DFT results

With DFT (PBEsol), we obtain for ScZn2Ge in P4/mmm an orientation-averaged ρλ product of 12.73 10⁻¹⁶ Ω m², a ρ0λ within the basal plane of 11.90 10⁻¹⁶ Ω m², a ρ0λ along c of 14.79 10⁻¹⁶ Ω m², an isotropic Poisson ratio (VRH) of 0.229, a polycrystalline longitudinal sound velocity of 5.181 km/s and a vt (polycrystal) of 3.071 km/s.

With PET-OMAD-S (machine-learned potential), we obtain for Al3Ga2InP6 in P3m1 a V/N of 21.1 Å3/atom.